Simulation summary

When hexagonal Ba2SrCl6 (P-62m, No. 189) (strained +1.5% in shear between [1-100] and [0001]) is calculated with B3LYP, the theoretical band gap is 6.10 eV.